DFT results

According to r²SCAN, an In atom (bonded to 6 O; 2.81 Å from the defect) at interstitial H (charge -1; as a hydroxyl; nearest metals In at 2.7 Å, In at 2.8 Å, In at 2.8 Å, In at 2.8 Å and In at 2.9 Å) in amorphous In-Zn-O with In:Zn = 5:1 (remark: not checked against measurements; a learned potential made the glass; metals trap two of the electrons, and in HSE06 such forms are almost never as stable as charge +1; includes a lasting rearrangement of the glass; without the cell's charged background, about 0.2 eV higher per unit of positive charge; with the core hole its sign may differ) has a ΔE_B(In 1s, initial state) with respect to the pristine-film In average of -0.14 eV and an In 1s binding energy shift in the initial-state approximation, relative to the same atom without the defect of 0.11 eV.
At the optB88-vdW//r²SCAN+rVV10 level, the reaction Si-H* + PH2(tBu) → Si-PH(tBu)* + H2 (PH2(tBu) = (tert-butyl)phosphine) on (110)-oriented silicon terminated with one hydrogen per topmost surface atom (cell footprint 1.25 nm²) (remark: not checked against measurements) shows an adsorbed-product state energy with respect to the isolated reactants of -0.42 eV, a ΔE_rxn (separated reactants → separated products) of -0.34 eV and a desorption energy E_des of the gas-phase product of 0.08 eV.
According to r²SCAN+rVV10, SiH2I2 on dried a-SiO2, free OH density 1.4 × 10¹⁴ cm⁻², with strained, exposed Si (non-dissociative adsorption, θ = 0.69 nm⁻²) (remark: this method missed its lab check; one small patch, and a learned potential made the glass; the surface is metastable, as it has a lower form; at best metastable, as a reacted form is lower in r2SCAN+rVV10) has an adsorption energy E_ads (negative = exothermic) of -0.66 eV.
At the B2GP-PLYP-D3(BJ)//ωB97X-D3(BJ) level, the gas-phase ion-pair formation e⁻ + MoO2Cl2(SMe2) → MoO2Cl2⁻ + Me2S⁺ + e⁻ (remark: not checked against measurements) shows a minimum energy thermochemically required for the reaction at 0 K of 6.83 eV.